{"compound": "non-crystalline Si3N4 with surface concentrations [NH2] = 4.3 nm⁻² and [NH] = 4.3 nm⁻²", "system": "etch step (*N)2Si(OH)2 + H2O(g) → (*N)Si(OH)3 + *NH (H2O breaking the Si-N back bond, with a neighbouring group of the surface as the proton's relay; once the site has reacted with 1 H2O), at the Si that starts bonded to O at 1.65, O at 1.66, N at 1.74 and N at 1.74 Å, whose 1.74 Å bond breaks, 1.16 nm² cell", "method": "r2SCAN+rVV10", "remark": "this method missed its lab check on barriers; its edge-sharing tetrahedra may be unusually reactive; one patch of a glass that a learned potential made; one site of one small amorphous model; the surface is metastable, as it has a lower form", "activation energy from the adsorbed state [eV]": 1.41, "transition-state energy relative to the separated reactants [eV]": 0.63, "reverse barrier height [eV]": 1.68, "effective barrier (largest energy rise from an earlier to a later state along the pathway) [eV]": 1.41}
{"compound": "Si0.5Ge0.5(100)-2×1 passivated with one chlorine atom per dimer atom", "system": "one impact of a neutral 50 eV Ar atom, incident at 55° from the normal, on a line that passes 1.64 Å from Cl 2.0 Å above the top and 1.44 Å from Cl 1.9 Å above the top, slab at 0 K, depths below the host's highest atom, negative above it", "method": "r2SCAN molecular dynamics", "remark": "one trajectory, not a mean", "kinetic energy of the target slab 0.8 fs into the simulation [eV]": 0.00, "kinetic energy of the target slab 5 fs into the simulation [eV]": 0.00, "kinetic energy of the target slab 9.2 fs into the simulation [eV]": 0.00, "kinetic energy of the target slab 13.4 fs into the simulation [eV]": 0.05, "kinetic energy of the target slab 17.8 fs into the simulation [eV]": 0.52, "kinetic energy of the target slab 22.3 fs into the simulation [eV]": 1.91}
{"compound": "Na adatom on Al(100)", "method": "PBEsol", "remark": "the same calculation in r2SCAN+rVV10 missed its lab check on barriers", "surface migration energy by the hopping mechanism, easiest direction [eV]": 0.135}
{"compound": "monoclinic HfO2", "space_group": "P21/c", "system": "C on O's site next to Mg on Hf's site, charge -1, spin 1/2, on the O site with 3 Hf at a mean 2.08 Å, about C1 symmetry, nucleus: Mg with 6 O at 2.10 to 2.30 Å and 1 C at 2.34 Å, part of the defect, 2.34 Å from the atom with the most spin", "method": "HSE06", "remark": "this charge is never the stable one", "²⁵Mg quadrupolar coupling constant C_Q [MHz]": 4.12, "electric field gradient asymmetry parameter": 0.33, "net spin within the atom's Voronoi cell [electrons]": 0.011, "l = 1 component of the spin population in the atom's PAW sphere [electrons]": 0.001, "N_d↑ − N_d↓ in the atom's PAW sphere [electrons]": 0.001}
{"compound": "initially bare Si(100), with buckled dimers (p(2×2)), then modified (added HBr: 3.4 per nm²)", "system": "recoil ejection of SiBr from the surface, kick along the outward normal to the group SiBr as a whole, which has 3 Si-Si bonds to the surface and whose Si lies 2.07 Å below the highest atom, 1.18 nm² cell at 0 K, one trajectory after a recoil of 19.03 eV", "method": "r2SCAN molecular dynamics", "largest slab-atom displacement at the moment the ejected SiBr comes clear [Å]": 0.95}
{"compound": "an SnS-type monolayer of Ge2STe (Ge and S above, Ge and Te below)", "system": "second-lowest form kept from a search in a 2×2 cell, on the polar form's lattice, space group Cm", "method": "r2SCAN+rVV10", "remark": "not checked against measurements; the gap closes away from the polar form, so it's sensitive to the k-mesh; only roughly relaxed, and may have returned to the polar or another known form", "total energy minus that of the polar form [meV per 4-atom cell]": 86.00}
{"compound": "wurtzite GaN", "space_group": "P63mc", "system": "B on N's site, charge -1, 1 unpaired electron, no free-carrier scattering, 1e20 defects/cm³, averaged over directions", "method": "PBEsol (partly with r2SCAN force constants) + T-matrix and Boltzmann transport", "remark": "the same calculation in r2SCAN missed its lab check on dopants that give free carriers; the defect's scattering is probably a little low; leaves out scattering by the defect's spin or reorientation; the change in the bonds probably reaches beyond the atoms calculated; from a small supercell, whose images affect the defect strongly", "relative decrease in lattice thermal conductivity κ_L at 300 K [%]": 57, "excess thermal resistivity at 300 K [m K/kW]": 5.8}
{"compound": "(10-10) face of AlN whose topmost Al atoms each carry one OH and whose topmost N atoms each carry one H", "system": "band of the bend of NH bonded to three Al (the lower in wavenumber of 2 such; one mode per cell) at the reacting site before the step O-H* + HfCl4 → O-HfCl3* + HCl, 0.9 nm² cell", "method": "HSE06-D3(BJ)", "remark": "not checked against measurements; this method's intensities are noisy here, and weak ones by twofold or more", "IR intensity per cell from the dynamic dipole normal to the surface [km/mol]": 1.1}
{"compound": "splitting of surface-bound SiH2Cl2 into surface-bound SiHCl2 and H on the Co/Si-terminated (100) face of CoSi already carrying 4.3 PF3 adsorbates per square nanometer", "system": "1.17 nm² cell", "method": "harmonic transition-state theory on RPBE//rev-vdW-DF2", "remark": "the reactant is unbound in this method, so this means little", "log10 of the forward rate constant in s⁻¹ at 200 °C": 10.2, "log10 of the forward rate constant in s⁻¹ at 300 °C": 10.7, "log10 of the forward rate constant in s⁻¹ at 400 °C": 11.0}
{"compound": "V_N–H complex near the Al2O3/Al0.25Ga0.75N(0001) interface", "system": "1.5 Å into the Al0.25Ga0.75N from interface 1, the Ga face, (0001), of Al0.25Ga0.75N against Al2O3", "method": "HISS", "remark": "one site in one model; the passivant doesn't stay bonded at the defect; includes a wider rearrangement of the stack; its depth differs with its charge; the same calculation in HSE06 missed its lab check", "+4/+2 CTL relative to the Al0.25Ga0.75N VBM [eV]": 2.60, "+2/0 CTL relative to the Al0.25Ga0.75N VBM [eV]": 3.10}
{"compound": "the gas-phase protolysis BBr3 + (CH3)3CNH2 → BBr2NHC(CH3)3 + HBr", "method": "ωB97M-V//ωB97X-D3(BJ)", "ratio of the Eckart tunneling-corrected to the uncorrected rate constant for the highest TS at 100 °C": 1, "ratio of the Eckart tunneling-corrected to the uncorrected rate constant for the highest TS at 200 °C": 1, "ratio of the Eckart tunneling-corrected to the uncorrected rate constant for the highest TS at 300 °C": 1, "ratio of the Eckart tunneling-corrected to the uncorrected rate constant for the highest TS at 400 °C": 1}
{"compound": "GaP", "space_group": "F-43m", "system": "B_Ga at the (111) CTB, a rotation twin, charge 0", "method": "HSE06 on r2SCAN geometries (VASP)", "remark": "not checked against measurements", "E_seg at the site nearest the fault plane, negative for binding [eV]": 0.052, "ΔE_seg (most favorable site near the fault, negative = segregation favored) [eV]": -0.009}
{"compound": "amorphous phase of In-Ga-Zn-O with 2:3:1 cation stoichiometry", "system": "O atom (bonded to 2 In and 1 Ga; to 2 In, 1 Ga and 1 Zn without the defect; 3.37 Å from the defect) at interstitial H (charge +1; as a hydroxyl; nearest metals Ga at 2.6 Å, Zn at 2.6 Å, In at 2.7 Å, In at 2.7 Å and In at 2.7 Å)", "method": "HSE06 on r2SCAN geometries", "remark": "such values missed their lab check; a learned potential made the glass; the structure isn't a minimum in HSE06; includes a lasting rearrangement of the glass", "NQCC C_Q for ¹⁷O [MHz]": 3.66}
{"compound": "aqueous species Mg(C4H5O6)(H2O)5⁺", "system": "octahedral, singlet, ligand bound by 1 carboxyl O, protonated at alcohol O ×2 and carboxyl O; ligand, in any protonation state: L-tartrate", "method": "ωB97M-V/SMD//B3LYP-D4 with 12 explicit outer waters", "total intrinsic atomic orbital (IAO) charge on the outer waters [e]": 0.31}
{"compound": "hydroxylated (-111) face of monoclinic-phase ZrO2 bearing 4.5 bridging OH groups per square nanometer", "system": "O atom (bonded to S, and to Zr of the surface) of intact adsorbed MeSO3H, coverage 0.75 per nm²", "method": "HSE06 ΔSCF on r2SCAN+rVV10 geometries", "remark": "not checked against measurements; at best metastable, as a reacted form is lower; a bond of the surface opens", "O 1s binding energy shift relative to O bonded to S in gas-phase methanesulfonic acid [eV]": -1.25}
{"compound": "4H-SiC", "space_group": "P63mc", "system": "Cl_C-Sc_Si, 4H polytype, charge -1, spin 1/2, on the hexagonal site of C and the quasi-cubic site of Si, about C1 symmetry, nucleus: Si with 3 C at 1.83 to 1.84 Å, 1 Cl at 2.38 Å and 3 Si at 2.63 to 2.64 Å, with the most spin", "method": "PBEsol on HSE06 geometries", "remark": "the isotropic part lacks core polarization", "²⁹Si isotropic hyperfine coupling constant [MHz]": -74.2, "²⁹Si anisotropic hyperfine parameter b (with A∥ = a + 2b) [MHz]": -36.5}
{"compound": "amorphous phase of In-Ga-Zn-O with 4:1:1 cation stoichiometry", "system": "O atom (bonded to 1 In and 2 Ga; to 2 In and 2 Ga without the defect; 2.81 Å from the defect) at an O vacancy (charge +2; the missing O was bonded to 3 In and 1 Ga; nearest metals Ga at 2.3 Å, In at 2.6 Å, In at 2.6 Å, In at 2.6 Å and Zn at 2.7 Å)", "method": "HSE06 on r2SCAN geometries", "remark": "such values missed their lab check; a learned potential made the glass", "NQCC C_Q for ¹⁷O [MHz]": 4.88}
{"compound": "CaF2", "space_group": "Fm-3m", "system": "Se_F center", "method": "G₀W₀@r2SCAN + r2SCAN relaxation energies", "remark": "a charge may not be stable; the host's gap may be too narrow; not converged with the cell's size; not checked against measurements", "(2+/+) double donor level above the valence band [eV]": 4.18}
{"compound": "adsorbate-free GaAs(110)", "system": "reaction CCl4(g) → CCl3* + Cl* (dissociative adsorption; CCl3 goes to the As atom and Cl to the Ga atom) at two bonded surface atoms (bare Ga and bare As), 1.35 nm² cell", "method": "transition-state theory on rev-vdW-DF2//r2SCAN+rVV10", "remark": "r2SCAN+rVV10 missed its lab check on barriers", "log rate (base 10, s⁻¹ per free site) with the gas at 1 Torr as the initial state, at 400 °C": 1.9, "log rate (base 10, s⁻¹ per free site) with the gas at 1 Torr as the initial state, at 550 °C": 2.1, "log rate (base 10, s⁻¹ per free site) with the gas at 1 Torr as the initial state, at 700 °C": 2.3, "lg(k/s⁻¹), adsorbed state → TS, at 400 °C": 10.0, "lg(k/s⁻¹), adsorbed state → TS, at 550 °C": 10.6, "lg(k/s⁻¹), adsorbed state → TS, at 700 °C": 10.9}
{"compound": "the gas-phase reaction LaCp2(OSiMe3) → LaCp2 + OSiMe3", "method": "a collision-limit estimate on PBE0-D3(BJ)", "remark": "not checked against measurements", "log10 k_∞ (s⁻¹), upper bound, 200 °C": -38.6, "log10 k_∞ (s⁻¹), upper bound, 300 °C": -28.5, "log10 k_∞ (s⁻¹), upper bound, 400 °C": -21.3}
{"compound": "amorphous Al2O3/amorphous In3GaZn2O8 heterostructure", "system": "In atom (bonded to 5 O at 2.20 to 2.46 Å and 1 Al at 2.89 Å; 1.8 Å from the defect's centre; 1.0 Å into the amorphous In3GaZn2O8 from the interface) at an O vacancy (charge 0; 0.6 Å into the amorphous In3GaZn2O8 from the interface) in a stack", "method": "r2SCAN ΔSCF on HSE06 geometries", "remark": "atoms' shifts narrowly missed their lab check; one small model of the interface", "ΔE_B(In 3d) referenced to the average line position inside the a-In3GaZn2O8 layer without the defect [eV]": -0.20}
{"compound": "ZnEt2 adsorbed on bare tetragonal SrTiO3(001), TiO2-ended", "system": "coverage 0.83 per nm², intact", "method": "RPBE-D3//r2SCAN+rVV10", "remark": "not checked against measurements; the real surface's reconstruction is left out; at best metastable, as a reacted form is lower in r2SCAN+rVV10", "adsorption energy, defined as E(adsorbate/surface) − E(surface) − E(free adsorbate) [eV]": -1.17}
{"compound": "Ge diffusion along the Rh(111)/O-terminated α-quartz SiO2(0001) coincidence interface", "system": "matched at 13:4 surface cells, rotated by 13.9°, SiO2 strained by -1.5% and -1.5%", "method": "r2SCAN", "remark": "this method missed its lab check; an idealized interface; metastable, as the host can rebuild around the defect", "energy of interstitial or interstitialcy Ge above the most favourable Ge configuration there [eV]": 0.55}
{"compound": "C", "space_group": "Fd-3m", "system": "Cr on C's site, charge -1, spin 1/2, about D2d symmetry, nucleus: C with 3 C at 1.50 Å and 1 Cr at 1.78 Å, 1.78 Å from the atom with the most spin, mean of 4 alike", "method": "PBEsol on HSE06 geometries", "A_iso(¹³C) [MHz]": -13.9, "b(¹³C) (where A∥ = a + 2b) [MHz]": 0.77, "net spin within the atom's Voronoi cell [electrons]": 0.001}